[HSE] Sc6CoO12 [R-3] (remark: doubtful: the run may have ended in a false, metastable or unconverged electronic or spin state): calculated band gap = 0.0 eV
[HISS] aluminum arsenide (AlAs), (110) plane strained biaxially by +1.5%: calculated band gap = 2.3 eV; vs expt.: unstrained AlAs (F-43m): band gap = 2.17 eV (indirect, approximate)
[LDA] Ta2O5 [Pmmn], +0.8% biaxial strain in the (100) plane: calculated band gap = 2.4 eV; vs expt.: unstrained Ta2O5 (phase not stated): band gap = 3.9 eV
[PBEsol+SOC] Na3MnH6 [R-3], -2.4% biaxial strain in the (11-20) plane: calculated band gap = 0.0 eV